First-principles data

Task: estimate the DFT-HSE06 result for Be on Ga's site in β-Ga2O3 [C2/m] (charge +1, spin 1, on the Ga site with 4 O at a mean 1.84 Å, about C1 symmetry, nucleus: Ga with 4 O at 1.83 to 1.87 Å, 5.13 Å from the atom with the most spin) (remark: a lower, rearranged state exists).
Answer: C<sub>Q</sub>(⁶⁹Ga) 20.5 MHz, quadrupole asymmetry parameter 0.70, atomic spin population (Voronoi partitioning) -0.003 electrons, PAW-sphere s spin population of the atom -0.001 electrons, atomic p spin population ρ<sub>p</sub> (PAW sphere) -0.003 electrons and atomic d spin population ρ<sub>d</sub> (PAW sphere) 0.001 electrons